DFT results

Crystal & Space group & System & Functional & Remark & Mean initial-state Si 2p binding energy shift of 3 atoms at 2.4 Å from the defect centre, relative to the pristine crystal [eV] & Mean initial-state Si 2p binding energy shift of 3 atoms at 3.1 Å from the defect centre, relative to the pristine crystal [eV] & Mean initial-state Si 2p binding energy shift of 5 atoms at 3.8 Å from the defect centre, relative to the pristine crystal [eV] & Mean initial-state Si 2p binding energy shift of 5 atoms at 4.1 Å from the defect centre, relative to the pristine crystal [eV] & Mean initial-state Si 2p binding energy shift of 3 atoms at 4.5 Å from the defect centre, relative to the pristine crystal [eV] \\
\hline
diamond cubic Si & Fd-3m & C on Si's site next to Zn on Si's site, charge -2 & r²SCAN & such values missed their lab check; one k-point can split like atoms by about 0.3 eV; the frozen core may make Si's shifts 10 to 20% too large & -0.07 & -1.19 & -0.46 & -0.68 & -0.51 \\